## cubic TiAl<sub>3</sub>, Pt incorporated on the Al sublattice (Pt<sub>Al</sub>), 1 in every 24 substituted
DFT (PBEsol) results
energy of substitution: -2.39 eV

## ordered In<sub>0.125</sub>Al<sub>0.875</sub>N (space group No. 6), P incorporated on the N sublattice (P<sub>N</sub>) (site 2 of 8), 1 in every 16 substituted
DFT (r2SCAN) results
energy of substitution: 3.25 eV

## VPt3 (space group Pm-3m), Ir substituting for Pt, 1 in 24
r2SCAN+D3(BJ)-ATM results
remark: doubtful: it includes the strain energy of another functional's geometry
energy of substitution: 0.21 eV

## tetragonal SrTiO3 (space group I4/mcm), Se substituting for Ti, 1 in 8
SevenNet-l3i5 (machine-learned potential) results
energy of substitution: 8.87 eV

## B<sub>3</sub>P<sub>2</sub>Sb (space group No. 156), Si incorporated on the P sublattice (Si<sub>P</sub>) (site 4 of 4), 1 in every 16 substituted
DFT (PBEsol) results
remark: doubtful
energy of substitution: 0.66 eV

## La<sub>3</sub>NiAl<sub>5</sub> intermetallic (space group No. 157), Ge incorporated on the Al sublattice (Ge<sub>Al</sub>) (9-fold site), 1 in every 15 substituted
DFT (PBEsol) results
energy of substitution: -1.10 eV

## TiAu9 (space group C2/m), Cd substituting for Au (site 2 of 5), 1 in 27
MACE-MPA-0 (machine-learned potential) results
energy of substitution: -0.36 eV

## Sc2Te3 (space group P-1), Zr substituting for Sc (site 2 of 5), 1 in 16
r2SCAN+SOC results
remark: doubtful: it includes the strain energy of another functional's geometry
energy of substitution: 1.17 eV

## Ta<sub>5</sub>B<sub>2</sub>Ge (space group No. 69), Hf incorporated on the Ta sublattice (Hf<sub>Ta</sub>) (4-fold site), 1 in every 20 substituted
r2SCAN+SOC results
remark: doubtful: it includes the strain energy of another functional's geometry
energy of substitution: 1.02 eV

## CdSnAsSb (space group No. 160), In incorporated on the Cd sublattice (In<sub>Cd</sub>), 1 in every 7 substituted
DFT (LDA) results
remark: doubtful: it includes the strain energy of another functional's geometry
energy of substitution: -0.15 eV

## L21 MnCo<sub>2</sub>Ge, Al incorporated on the Mn sublattice (Al<sub>Mn</sub>), 1 in every 8 substituted
optB86b-vdW results
remark: doubtful: it includes the strain energy of another functional's geometry
energy of substitution: -0.48 eV

## Ag<sub>2</sub>VAsO<sub>6</sub> (space group No. 2), Ge incorporated on the As sublattice (Ge<sub>As</sub>), 1 in every 4 substituted
GAM results
remark: doubtful: it includes the strain energy of another functional's geometry
energy of substitution: 0.61 eV